According to PBEsol, Ca4Au4BiSb3 (P-43m) has a formation energy of -0.81 eV per atom.